DFT results

Be3Zn3Se5Te [P3m1]
functional: SevenNet-0 (machine-learned potential)
G_Hill: 24.89 GPa
Hill Young's modulus EH: 65.97 GPa
C11: 95.85 GPa
C12: 46.68 GPa
C13: 41.01 GPa
C33: 118.9 GPa

LiGaCl4 [I-4]
functional: WC
bulk modulus B0: 6 GPa

rhombohedral BaPd2Ga [R-3m]
functional: TASK
electronic density of states near the Fermi level (within about 0.2 eV): 0.416 states/eV per atom
mean Fermi speed: 6.063 10⁵ m/s

hexagonal CsVCl3 [P63/mmc], +1% biaxial strain in the (0001) plane
functional: PBEsol
remark: doubtful: the run may have ended in a false, metastable or unconverged electronic or spin state
calculated bandgap: 0.00 eV

monoclinic NiVO4 [C2/m]
functional: LDA
remark: doubtful: it includes the strain energy of another functional's geometry
E_f: -2.00 eV per atom

cubic Cs3RhH6 [Fm-3m]
functional: PBEsol+DMFT
largest paramagnetic-state d-shell local moment at long times: 0.000 Bohr magnetons
largest instantaneous d-electron local moment: 1.034 Bohr magnetons

orthorhombic Fe2CoPt2Ni3 [Pmmm], at 4 GPa
functional: revTPSS
electronic density of states near the Fermi level (within about 0.2 eV): 0.567 states/eV per atom
spin polarisation in the vicinity of the Fermi level: -39.52 %
highest spin magnetic moment among all atomic sites: 3.000 Bohr magnetons

Zn2LaBiO6 [R-3], +1.8% shear strain between [11-20] and [1-100]
functional: GW (G0W0@r2SCAN)
calculated bandgap: 3.68 eV

tetragonal Ru5Pt4 [I4/mmm], +3% uniaxial strain along [110]
functional: vdW-DF3-opt1
volume per atom: 14.4 Å^3/atom

Al2Bi2Se5 [P-3m1], on the lattice of In2Bi2Se5
functional: rev-vdW-DF2
electronic density of states near the Fermi level (within about 0.2 eV): 0.289 states/eV per atom

orthorhombic GaTaO4 [P21212]
functional: PBEsol
volume per atom: 10.8 Å^3/atom

tetragonal Ta6WMo [I4/mmm], +0.5% biaxial strain in the (110) plane
functional: r²SCAN
perpendicular strain ε⊥ along the (110) normal: -0.558 %

FePdNi [C2/m]
functional: EAM (force field)
remark: doubtful: it relaxed to a cell whose proportions differ from the given one's by over 8%; without LO-TO splitting
top zone-centre optical mode: 255 cm^-1

CrRh [R-3m]
functional: PBEsol
remark: not the ground state; doubtful
E_f: 0.04 eV per atom

orthorhombic Pb4SSeTe2 [Imma], Imma order with 62% unlike pairs
functional: HSE06
calculated bandgap: 0.47 eV

CrTi2HfN4 [Cmmm], +1% uniaxial strain along [010]
functional: WC
electronic density of states near the Fermi level (within about 0.2 eV): 0.423 states/eV per atom
spin polarisation in the vicinity of the Fermi level: -11.38 %
highest spin magnetic moment among all atomic sites: 1.478 Bohr magnetons